Simulation summary

We ran r2SCAN molecular dynamics on a primary O recoil in Al2O3 (corundum structure, PKA coordinated by 4 Al, 190-atom supercell at 0 K, recoil direction [0.96 -1 0.04 0.74], 29° from the direction to a bonded neighbor, impact parameter 0.8 Å with the O atom 2.6 Å ahead, single trajectory, PKA energy 46.9 eV) and found that its PKA kinetic energy at t = 28.35 fs is 1.90 eV, its PKA kinetic energy at t = 42.49 fs is 1.23 eV, its PKA kinetic energy at t = 63.22 fs is 0.55 eV, its PKA kinetic energy at t = 92.59 fs is 0.84 eV, its PKA kinetic energy at t = 139.61 fs is 1.08 eV and its PKA kinetic energy at t = 211.01 fs is 0.15 eV.